First-principles data

Ge(111), with one H on each top Ge atom, reaction Ge-H* + InMe3 → Ge-InMe2* + CH4 (ligand exchange on a hydrogen-ended surface), 1.25 nm² cell; transition-state theory on ωB97M-V//r2SCAN+rVV10 (remark: not checked against measurements); decadic logarithm of the rate per available site in 1/s, from the gas phase over the barrier, at 1 Torr and 100 °C -10.9; decadic logarithm of the rate per available site in 1/s, from the gas phase over the barrier, at 1 Torr and 200 °C -8.6; decadic logarithm of the rate per available site in 1/s, from the gas phase over the barrier, at 1 Torr and 300 °C -7.1; decadic logarithm of the rate per available site in 1/s, from the gas phase over the barrier, at 1 Torr and 400 °C -6.0; log10 k (s⁻¹) for barrier crossing from the adsorbed state, 100 °C -4.0; log10 k (s⁻¹) for barrier crossing from the adsorbed state, 200 °C -0.6